Within DFT (PBEsol), a (100) slab of SrMnGe (space group P4/nmm) (thickness t = 9.9 Å) is found to have a computed band gap of 0.00 eV. Cd₅Hg₇S₁₀Se₂ (space group Pm) was studied in HSE06 hybrid DFT, where its computed band gap equals 0.75 eV.